Computed values

Calculations on mercury incorporated on the gallium sublattice in Al4AuGa2La in P4/mmm (1 out of 8) with HSEsol yield a density of states within about 0.4 eV of the Fermi level of 0.193 states/eV per atom.
With GAM, we obtain for B4FeHf in Cmmm a calculated band gap of 0.0 eV.
With DFT (PBEsol), we obtain for a neutral H interstitial in LiF2H in P63/mmc (32-atom cell, from the pure elements) a formation energy of 3.0 eV.
Calculations on the (010) surface of ZrTi4Mn in C2/m (8.9 Å film) with DFT (LDA) yield a calculated band gap of 0.0 eV.
Calculations on AlRu4 in I4/m with DFT (PBEsol) yield a volume of 13 Å³ per atom.
With hybrid DFT (HSE06), we obtain for an As2PtY2(11-20) slab in P6_3mc (film thickness 8.5 Å) a calculated band gap of 0.4 eV.
With DFT (LDA), we obtain for CoMg2RhSi in Pmc2_1 a density of states within about 0.4 eV of the Fermi level of 0.508 states/eV per atom.
Calculations on a film with its surfaces parallel to the (11-20) planes of BiFrZn (about 9 Å thick, with phosphorus in place of the outermost bismuth) with BEEF-vdW yield an electron affinity of 2.6 eV.
With SevenNet-0 (machine-learned potential), we obtain for Zr3PtNi2Zn3 in P-62m (remark: without LO-TO splitting) a highest zone-center phonon of 193 cm⁻¹.
With DFT (LDA), we obtain for a Bi3InS6(010) slab in P2_1/m (film thickness 6.0 Å) (remark: doubtful: it includes the strain energy of another functional's geometry) a surface energy of 0.7 J/m².
With WC, we obtain for a neutral lanthanum monovacancy in Cu2LaNi3 in P6/mmm (supercell of 36 atoms) a density of states within about 0.4 eV of the Fermi level of 0.877 states/eV per atom.
With DFT (r2SCAN), we obtain for boron incorporated on the carbon sublattice in C2RuU2 in I4/mmm (1 out of 10) a density of states within about 0.4 eV of the Fermi level of 0.941 states/eV per atom, a spin polarisation near the Fermi level of 54.15 %, a net spin moment of the cell of 8.622 μB and a largest spin moment on one atom of 1.048 μB.